Simulation summary

Within r2SCAN+rVV10, polar orthorhombic (Pca21) HfO2 with Al on 6.25% of the cation sites and compensating vacancies on 1.56% of the O sites (clamped to the polar phase's (111) plane at 0% biaxial strain, in its own lowest orientation, one quasi-random Hf30Al2O63 cell) is found to have a volume per cation site of 32.81 Å³ and a mean in-plane stress (positive if tensile) of -0.4 GPa.
Within r2SCAN+rVV10, polar orthorhombic (Pca21) HfO2 with Ba on 3.12% of the cation sites and compensating vacancies on 1.56% of the O sites (stress-free, one quasi-random Hf31BaO63 cell, lowest unconstrained path found for polarization reversal in 32 formula units) is found to have a volume per cation site (at the transition state) of 33.19 Å³ and a calculated band gap (at the transition state) of 4.4 eV.
tetragonal-phase HfO2 (P42/nmc) with substitutional nitrogen on 6.25% of the anion sublattice and 3.12% of oxygen sites left empty as compensating vacancies (Hf32O58N4 supercell, zero stress) was studied in r2SCAN+rVV10 (remark: the tetragonal cell is distorted, and is tetragonal only on average), where its volume per cation site equals 32.94 Å³.
polar orthorhombic (Pca21) Hf0.5Zr0.5O2 with Ga on 12.5% of the cation sites and Ta on 12.5% of the cation sites (stress-free, one quasi-random Hf12Zr12Ga4Ta4O64 cell) was studied in r2SCAN+rVV10, where its volume per cation site equals 32.95 Å³ and its mean polar displacement of the anions from their fluorite sites equals 0.233 Å.
polar orthorhombic (Pca21) Hf0.5Zr0.5O2 with Al on 6.25% of the cation sites and compensating vacancies on 1.56% of the O sites ((001) film at -2% biaxial strain, one quasi-random Hf15Zr15Al2O63 cell, uniform polarization reversal through the tetragonal structure) was studied in r2SCAN+rVV10, where its volume per cation site (at the transition state) equals 32.36 Å³ and its calculated band gap (at the transition state) equals 4.1 eV.
Within r2SCAN+rVV10, Hf0.5Zr0.5O2:Ga (Pca2₁, 18.8% cation-site substitution, 4.69% of O sites vacant for charge balance) (unstressed, one Hf13Zr13Ga6O61 SQS, uniform polarization inversion, SA-type oxygen displacement across the cation planes, Pbcm structure on the path) is found to have a volume per cation site (at the transition state) of 31.96 Å³ and a calculated band gap (at the transition state) of 3.7 eV.
Within r2SCAN+rVV10, Mg/Hf co-substituted GaN in the layered hexagonal phase, kept flat, with cation-site fractions of 12.5% and 12.5%, respectively (fully relaxed, single Ga36Mg6Hf6N48 SQS) is found to have a volume per cation site of 23.01 Å³ and a c/a ratio of 1.361.
Within r2SCAN+rVV10, t-HfO2:Mg (P42/nmc) with 3.12% Mg on the cation sublattice and 1.56% charge-compensating V_O on the O sublattice (on a (001) polar-phase template at +1% epitaxial strain, in its own energetically favored orientation, one Hf31MgO63 quasirandom configuration) (remark: the tetragonal cell is distorted, and is tetragonal only on average) is found to have a volume per cation site of 33.63 Å³ and a mean in-plane stress (positive if tensile) of 3.8 GPa.